| crystal | space group | system | functional | remark | result | experiment |
|---|---|---|---|---|---|---|
| Nb2WCo4Ag | Pmmm | on the lattice of Nb2WCo4Ni | GGA-PBEsol | - | D(E) averaged from about 0.2 eV below to about 0.2 eV above EF 0.847 states/eV per atom | - |
| PbZn2STe2 | Imm2 | - | GGA-PBEsol | - | volume per atom 29.8 Å³ per atom | - |
| UMn2 | Imma, #74 | - | HSE | - | calculated band gap Eg 0.00 eV | UMn2 (MgCu2 type, Fd-3m): band gap = 0 eV (metallic, no gap) |
| Pb5SnZnSe7 | R3m, #160 | +2% strain along [0001], no Poisson relaxation | GFN1-xTB (tight binding) | doubtful: the cells may differ in a second way, such as a distortion that only some of them made, so their differences needn't come from the stated change | E_strain 10.76 meV atom⁻¹; longitudinal stress in uniaxial tension (+) or compression (−) 1.959 GPa | - |
| Ti2Ir5Mn | Amm2 | - | vdW-DF-cx | - | magnetization M 0.37 μB per atom | - |
| Fe3CoNi4 | C2/m, #12 | - | GGA-PBEsol | - | mean bond length between the Ni site and its 12 nearest neighbours 2.472 Å | - |
| K2AgAuO2 | C2/m, #12 | - | HSE | - | E_form -0.80 eV atom⁻¹ | - |
| CaYSe2 | R-3m, #166 | under biaxial strain of +3% in the (0001) plane | GGA-PBEsol | - | D(E) averaged from about 0.2 eV below to about 0.2 eV above EF 0.400 states/eV per atom; average band velocity magnitude at EF 5.931 10⁵ m/s; E_strain 13.31 meV atom⁻¹; average in-plane stress (σxx + σyy)/2 (tensile > 0) 2.999 GPa | - |
| RuZrNbN2 | R3m, #160 | - | r²SCAN | - | D(E) averaged from about 0.2 eV below to about 0.2 eV above EF 0.541 states/eV per atom | - |
| TiCoNi2Ge2 | P4mm, #99 | in the unit cell of TiPdNi2Ge2 | HSE | - | calculated band gap Eg 0.00 eV | - |
| double perovskite LiLa2RuO6 | - | - | AM05 | - | magnetization M 0.30 μB per atom | - |
| PbH3BrClF | Pnma, #62 | - | rVV10 | - | average electron effective mass 1.28 m_e | - |